| crystal | symmetry | case | theory | remark | result |
|---|---|---|---|---|---|
| defective SrTiO3 in the perovskite structure with 1 O vacancy and 2 Sr-site Na per 4 f.u. | - | minimum-energy configuration among those sampled, fully optimized, Cm symmetry, a ≤ b ≤ c in pseudocubic notation | PBEsol on r2SCAN+rVV10 geometries | not checked against measurements | avg. Ti Born effective charge (BEC, aa component) 6.23 e; average Born effective charge of Ti along the b axis 5.37 e; site-averaged BEC of Ti along c 4.81 e; avg. O Born effective charge (BEC, aa component) -2.90 e; average Born effective charge of O along the b axis -2.62 e; site-averaged BEC of O along c -2.42 e |
| gaseous Htfac | - | name: trifluoroacetylacetone (enol) | PBE0-D3(BJ)//ωB97X-D3(BJ) | - | vertical ionization potential 9.91 eV |
| titanium (Ti) | #194 | Mn diffusing interstitially | optB86b-vdW on r2SCAN geometries | the same calculation in r2SCAN missed its lab check | energy of the highest transition state relative to the substitutional impurity 0.96 eV |
| otherwise clean, 2×1-reconstructed (001) face of silicon with rebonded steps of type SB | - | reaction H* + H* → H2(g) (recombinative desorption) at two neighbouring rebonded atoms at a step's foot (Si-H and Ge-H), 4.73 nm² surface cell | r2SCAN+rVV10 | a structure isn't fully relaxed; the steps were kept buckled, though a level form with spins is lower in some methods | ZPE correction to Ea -0.07 eV; zero-point vibrational energy (ZPVE) correction to the reaction energy for forming the separated products -0.16 eV |
| moly disilicide (MoSi2) | #139 | point defect W_i | RPBE on r2SCAN geometries | not checked against measurements; may not be converged with the cell's size; it pushes an atom of Mo off its site | heat of solution of W from bulk tungsten 7.49 eV |
| amorphous InGaZnO4 (cooled at 3 K/ps) | - | O atom (bonded to 1 In and 4 Zn; 2.69 Å from the defect) at an O vacancy (charge +2; the missing O was bonded to 1 In, 1 Ga and 1 Zn; nearest metals Ga at 2.2 Å, In at 2.3 Å, Zn at 2.3 Å, Zn at 2.7 Å and Zn at 3.2 Å) | DFT (r2SCAN) | not checked against measurements; a learned potential made the glass; without the cell's charged background, about 0.2 eV higher per unit of positive charge; with the core hole its sign may differ | initial-state O 1s binding energy relative to the average for oxygen in the defect-free film 0.21 eV; O 1s binding energy shift without final-state effects, relative to the same atom in the absence of the defect -0.02 eV |
| hexagonal SiC (4H, P6₃mc) with 1.0×10²¹ In atoms/cm³ occupying 2.08% of the C positions | - | ordered neutral h-site dopants, 4 Si neighbors, undoped-host lattice (r2SCAN), site sym. 3m, w/o SOC | HSE06 on r2SCAN geometries | not checked against measurements; another form is close in energy, and other methods may prefer it | dopant-induced shift ΔE of the lowest-lying sublevel of the majority-spin valence-band edge -0.192 eV; majority-spin VB edge spectral weight in the lowest split component 78 %; doping-induced shift of the second-lowest level of the split valence band edge (majority spin) 1.296 eV; host VBM character of the second-lowest VBM-derived majority-spin level 15 % |
| Si2H6 adsorbed on Ni-terminated δ-Ni2Si(100) (axes b < a < c) | - | - | detailed balance with unit sticking on RPBE//rev-vdW-DF2 | the same calculation in rev-vdW-DF2 missed its lab check on binding energies | log10 of the desorption rate constant in s⁻¹ at 200 °C -4.2; log10 of the desorption rate constant in s⁻¹ at 300 °C -0.3; log10 of the desorption rate constant in s⁻¹ at 400 °C 2.4 |
| anatase TiO2 with 2 Sn for Ti in 8 formula units | - | one quasi-random cell, stress-free, space group C2/m, the ideal anatase cell's axes a ≤ b, single domain at 0 K and fixed strain | r2SCAN+rVV10 with PBEsol's Born charges and ε∞ | this method missed its lab check | a-axis relative permittivity between −1 and +1 MV/cm 52.8; field-induced polarization along a at 1 MV/cm 4.58 μC/cm²; energy-storage density W at E = 1 MV/cm (E ∥ a) 2.25 J/cm³ |
| aqueous conversion of [Cu(HO2)2(H2O)3] (square pyramidal, doublet, ligand bound by 2 O, protonated at O ×2) to [Cu(HO2)2(H2O)4] (octahedral, doublet, ligand bound by 2 O, protonated at O ×2) | - | balanced by liquid water; ligand, in any protonation state: peroxide | LC-ωPBE-D3(BJ)/SMD//B3LYP-D4 with no outer waters | not checked against measurements | standard Gibbs energy difference (products − reactants) at 25 °C 16.6 kJ/mol |
| the gas-phase dissociative electron attachment e⁻ + MoOCl → MoCl + O⁻ | - | - | ωB97M-V//ωB97X-D3(BJ) | not checked against measurements; unsure, as CCSD(T) disagrees | 0 K thermochemical limit for the reaction 4.59 eV |
| sinoite (disilicon dinitride oxide) | - | point defect Ti_Si, charge -2, spin 1, about C1 symmetry, nucleus: Ti with 1 O at 1.91 Å and 3 N at 2.05 to 2.08 Å, part of the defect and with the most spin | r2SCAN on HSE06 geometries | transition-metal guests' couplings missed their lab check; this charge is never the stable one; the ground state is unsure; the orbital term is left out, and may be large; in a test radical the isotropic part was over 25% off the all-electron value | ⁴⁷Ti anisotropic hyperfine coupling b (A∥ = a + 2b) 5.07 MHz |
| pyridine adsorbed on fluorinated β-Ga2O3(010), with 2.9 terminal F and 8.7 bridging F per nm² | - | coverage 0.73 × 10¹⁴ cm⁻², molecular state | ωB97M-V//r2SCAN+rVV10 | not checked against measurements; the surface is metastable, as it has a lower form | E_ads (negative for stable adsorption) -2.12 eV |
| AbbA BccB CaaC polytype of 3-layer InSe | - | site letters run upward, cations lowercase and anions uppercase, doped between two symmetric gate electrodes, Fermi statistics at 300 K, nuclei fixed | r2SCAN+rVV10 | not checked against measurements | fraction of the added charge held by layer 1 from the bottom with the stack doped to 0.3×10¹³ holes per cm² 0.26; fraction of the added charge held by layer 2 from the bottom with the stack doped to 0.3×10¹³ holes per cm² 0.49; fraction of the added charge held by layer 3 from the bottom with the stack doped to 0.3×10¹³ holes per cm² 0.25; proportion of carriers residing in layer 1 from the bottom for a total sheet electron density of 0.3×10¹³ cm⁻² 0.29; proportion of carriers residing in layer 2 from the bottom for a total sheet electron density of 0.3×10¹³ cm⁻² 0.40; proportion of carriers residing in layer 3 from the bottom for a total sheet electron density of 0.3×10¹³ cm⁻² 0.32 |
| bare Ru(0001) surface | - | reaction Ru(chd)(CO)3 → Ru(chd)(CO)2* + CO* (Ru(chd)(CO)3 = tricarbonyl(1,3-cyclohexadiene)ruthenium) at a full inhibitor layer of pyridine (bound by pyridine → pyridine*; 2.5 per nm²), less one molecule per cell,, 1.57 nm² supercell | optB88-vdW//r2SCAN+rVV10 | not checked against measurements; other bonds change too | reaction energy from the separated reactants to the adsorbed products -3.78 eV |
| gaseous WFCl2⁺ | - | triplet, cation of: dichlorofluorotungsten | ωB97X-D3(BJ) | a ground state's spin is unsure | r(W-F) 1.789 Å; center-to-ligand W-Cl separation 2.176 Å; Cl–W–Cl interatomic angle 108 degrees; minimum Cl-W-F angle 125 degrees; widest Cl–W–F angle 126 degrees |
| diamond-cubic Ge | Fd-3m | N on Ge's site next to a vacancy of Ge, net spin 0 μB at charge -1 and 1 μB at charge -2 | HSE06 + one-dimensional multiphonon theory | the spin is unsure; depends on the cell's size; other routes probably dominate; such values missed their lab check badly, and real capture can be far faster | σn(T = 300 K) for direct multiphonon capture of an electron at a defect of charge -1 1.6e-17 cm²; σn(T = 150 K) for direct multiphonon capture of an electron at a defect of charge -1 3.4e-19 cm²; σn(T = 450 K) for direct multiphonon capture of an electron at a defect of charge -1 6.8e-17 cm²; direct multiphonon electron capture coefficient at 300 K for the defect in charge state -1 4e-10 cm³/s; activation energy of the electron capture cross-section near 300 K, charge state -1 0.11 eV |
| a single F adatom on Cu(110) | - | - | r2SCAN+rVV10 | this method missed its lab check on barriers | hopping barrier along the easiest diffusion direction 0.364 eV |
| vacant O site near the boundary between non-crystalline SiO2 and non-crystalline InGaZnO4 (model 2) | - | a-InGaZnO4 side, 5.2 Å from interface 1, local coordination 1 Ga + 1 In + 2 Zn, Fermi level at the valence band maximum of a-InGaZnO4, O2 molecule reference | hybrid DFT (HSE06) | one site in one model; not checked against measurements | E^f (q = 0) 3.58 eV |
| addition reaction WO2Cl2 + SiH4 → WO(SiH3)(OH)Cl2 in the gas phase | - | - | PW6B95-D3(BJ)//ωB97X-D3(BJ) | not checked against measurements | singlet TS enthalpy relative to isolated reactants (T = 298 K) 156.5 kJ/mol |
| amorphous phase of In-Ga-Zn-O with 1:3:6 cation stoichiometry | - | H atom (neighbours Zn at 1.72 Å (which has 3 O), In at 1.83 Å (4 O); nearest O at 2.61 and 2.64 Å; H at 2.01 Å) at an O vacancy holding two H (charge 0; as two H on metals; the missing O was bonded to 1 In, 1 Ga and 1 Zn; nearest metals Ga at 2.2 Å, Zn at 2.2 Å, In at 2.3 Å, Zn at 3.3 Å and Zn at 3.5 Å) | LAK on r2SCAN geometries | such values missed their lab check, which had only other elements; a learned potential made the glass | ²H NMR quadrupolar coupling parameter C_Q 0.045 MHz; asymmetry parameter η of the electric field gradient tensor 0.89 |
| an isolated pair of neutral Zn and Ag atoms | - | lowest electronic state found, relative to the separate atoms | scalar-relativistic PBE0 | not checked against measurements | interaction energy ΔE_int at 0.3 Å 8813.2 eV; interaction energy ΔE_int at 0.35 Å 5906.4 eV; interaction energy ΔE_int at 0.4 Å 4109.1 eV; interaction energy ΔE_int at 0.45 Å 2966.8 eV; interaction energy ΔE_int at 0.5 Å 2131.9 eV; interaction energy ΔE_int at 0.6 Å 1119.6 eV |
| wurtzite gallium mononitride | - | Si_Ga-N_i, charge 0, Cs symmetry, local vibrational mode: the 2nd highest of 11 | DFT (r2SCAN) | - | harmonic wavenumber shift Δν for ¹⁵N-for-¹⁴N substitution at the defect's nitrogen atom -19.3 cm^-1; ²⁸Si→³⁰Si isotope shift of the harmonic frequency for the defect's Si atom -3.7 cm^-1; harmonic isotopic shift on substituting ¹⁵N for ¹⁴N at a site 1.45 Å from the defect's N -7.5 cm^-1 |
| one adsorbed Hf atom on the bare (100) surface of TiN | - | - | RPBE | the same calculation in r2SCAN+rVV10 missed its lab check on barriers; the program warned about an electronic state | hopping barrier along the easiest diffusion direction 0.216 eV |